Q: What does PBEsol give for WRu2 (I4/mmm)?
A: The volume is 14.2 Å³/atom.

Task: estimate the PBEsol result for Pb2SnSe3 (I4/mmm).
Answer: volume 27.7 Å³/atom